Simulation summary

Calculations on Ga in place of one Ru atom 0.2 Å below the Ru/Si-terminated CsCl-type RuSi(110) surface with rev-vdW-DF2 (remark: this method missed its lab check on pure metals) yield a substitution energy (Ga taken from gaseous GaH3 minus 3/2 H2, Ru returned to solid Ru) of -0.44 eV and a segregation energy (from the like site 4.2 Å deep, negative if this site is favored) of -2.12 eV.

Calculations on a single Cu adatom on the Mo(110) surface alloy with 25 at.% Ag in the outermost layer with transition-state theory on r2SCAN+rVV10 (remark: not checked against measurements; the added element's arrangement is assumed; the prefactor is assumed, and may be tenfold off) yield a rate per path of exchange with a surface atom (25 °C) of 2700 s⁻¹, a rate per path of exchange with a surface atom (100 °C) of 170000 s⁻¹, a rate per path of exchange with a surface atom (250 °C) of 1.8e+07 s⁻¹ and a rate per path of exchange with a surface atom (400 °C) of 2.5e+08 s⁻¹.

Calculations on oxygen vacancy (V_O) close to the interface between amorphous Al₂O₃ and amorphous InGaZn₄O₇ (1.0 Å from interface 1 in a-InGaZn₄O₇, coordinated by 1 Al, 2 Ga and 1 Zn, E_F at the a-InGaZn₄O₇ VBM, chemical potential referenced to O₂ molecules) with HSE06 (remark: one site in one model; not converged with the cell's size; a lower structure may be missing; not checked against measurements) yield a formation energy (charge +2) of -0.83 eV.

Calculations on a C dangling bond back-bonded to three Si atoms near the Al₂O₃/4H-SiC(0001) interface (at a depth of 1.1 Å in 4H-SiC, measured from interface 2 between its C face (0001̄) and Al₂O₃) with HSE06 (remark: one site in one model; this method failed its lab check; includes rebonding) yield a vertical level above valence band of 4H-SiC (charge 0 to -1) of 2.15 eV, a relaxation energy after the vertical transition (charge 0 to -1) of 0.88 eV, a vertical level above valence band of 4H-SiC (charge -1 to 0) of 0.18 eV, a relaxation energy after the vertical transition (charge -1 to 0) of 1.09 eV and a mass-weighted displacement ΔQ between the charge states (0/-1) of 4.2 amu^½ Å.